Simulation summary

FeIrO4 [I4_1md, No. 109]
functional: r²SCAN
formation energy: -1.18 eV/atom

Sr2CuF6 [Cmce, No. 64]
functional: r2SCAN+U
formation energy: -3.44 eV/atom